We ran PBEsol on Ge_As in La₂Ir₄AsP₃ (P-4m2, No. 115) (1 in 4) and found that its energy of substitution is 0.04 eV. When Pb_Si (site 2 of 4) in RuSi₄P₄ (P1, No. 1) (1 in 16) is calculated with LDA (remark: doubtful: it includes the strain energy of another functional's geometry), the energy of substitution is 1.78 eV.